Computed values

[PET-OMAD-S (machine-learned potential)] rutile-type IrO₂, biaxially strained by -2.4% in the (110) plane: strain energy = 28.80 meV/atom, mean in-plane normal stress in the tension-positive convention = -19.23 GPa
[vdW-DF2] chalcopyrite ZnSnAs₂, -2.4% strain along the [001] axis, no transverse cell relaxation: strain energy = 3.548 meV/atom, uniaxial stress σ (positive in tension) = -1.607 GPa
[PET-OMAD-S (machine-learned potential)] Ga5Al2P3Sb4 (R3m), +3% biaxial strain in the (0001) plane, other dimensions held: strain energy = 18.37 meV/atom, mean in-plane normal stress in the tension-positive convention = 3.711 GPa
[GGA-PBEsol] Hf1 Mg1 N2 (R3̄m, rhombohedral), under uniaxial strain of -0.5% in the [0001] direction: strain energy = 0.365 meV/atom, uniaxial stress σ (positive in tension) = -1.738 GPa
[r2SCAN meta-GGA] Ag1 Al1 Se2 (P4̄m2, tetragonal), biaxially strained by +0.75% in the (001) plane: strain energy = 0.554 meV/atom, mean in-plane normal stress in the tension-positive convention = 0.496 GPa
[PET-OMAD-S (machine-learned potential)] Al2 C3 Ga1 Zr6 (C2/m, monoclinic), -3% biaxial strain in (001), no Poisson relaxation: strain energy = 29.46 meV/atom, mean in-plane normal stress in the tension-positive convention = -9.981 GPa
[SG4] cubic CsYbCl₃, +2.4% strain along the [110] axis, no transverse cell relaxation (remark: 4f levels left out): strain energy = 2.352 meV/atom, uniaxial stress σ (positive in tension) = 1.125 GPa
[GGA-PBEsol] ordered Sc₀.₅Al₀.₅N (Pmc2₁, orthorhombic), under uniaxial strain of -0.75% in the [010] direction: strain energy = 0.176 meV/atom
[AM05] HfPtPdCu (I-4m2), +2.4% biaxial strain in the (001) plane (remark: doubtful): strain energy = 13.29 meV/atom
[rVV10] Al1 Ba1 Ga1 Se4 (P4/nbm, tetragonal), biaxially strained by -1.5% in the (001) plane: strain energy = 2.587 meV/atom, mean in-plane normal stress in the tension-positive convention = -0.965 GPa
[GGA-PBEsol] ordered In₀.₅Al₀.₅P₀.₂₅As₀.₇₅ (P4̄m2, tetragonal), biaxially strained by +2% in the (110) plane: strain energy = 5.495 meV/atom, mean in-plane normal stress in the tension-positive convention = 1.754 GPa
[PET-OMat-S (machine-learned potential)] Al1 As3 Ga4 N2 (R3m, rhombohedral), biaxially strained by +0.5% in the (0001) plane: strain energy = 0.436 meV/atom, mean in-plane normal stress in the tension-positive convention = 0.743 GPa
[EAM (force field)] W5Mo4 (I4/mmm), -3% biaxial strain in the (100) plane, other dimensions held: strain energy = 64.35 meV/atom, mean in-plane normal stress in the tension-positive convention = -22.77 GPa
[PET-OMat-S (machine-learned potential)] Hg2Cd3S4Se (R3m), +3% biaxial strain in the (0001) plane, other dimensions held: strain energy = 16.37 meV/atom, mean in-plane normal stress in the tension-positive convention = 3.009 GPa
[CHGNet 0.3.0+D3(BJ) (machine-learned potential)] Cs2KMoBrF5 (I4mm), -1.5% biaxial strain in the (001) plane: strain energy = 1.772 meV/atom, mean in-plane normal stress in the tension-positive convention = -0.791 GPa
[CHGNet 0.3.0+D3(BJ) (machine-learned potential)] delta-GaSe (P63mc), -2% uniaxial strain along [11-20]: strain energy = 0.963 meV/atom, uniaxial stress σ (positive in tension) = -0.809 GPa